DFT results

Compound, System, Theory, Remark, Result
zb-Zn₀.₆₇Mg₀.₃₃O:Be with Be on 4.17% of cation sites, "fully relaxed Zn₃₀Mg₁₆Be₂O₄₈ supercell, one special quasi-random structure", r2SCAN+rVV10, not checked against measurements, "energy difference from the wurtzite phase, E − E_wurtzite 24.7 meV per formula unit"
"Te-substituted AlAs (F-43m, 3.12% Te occupancy on the As site, 6.8×10²⁰ cm⁻³)", "periodic dopants in charge state q = 0, undoped lattice parameters from r2SCAN, w/o SOC", LAK on r2SCAN geometries, not checked against measurements, "doped-to-undoped band velocity ratio at the Fermi surface, corrected for supercell band folding 1; unfolded spectral weight at the Fermi wave vector k_F 95 %; site-projected band weight on Te (Fermi surface) 3.5 %; site-projected band weight at the Fermi surface (replaced atom, before doping) 1.3 %"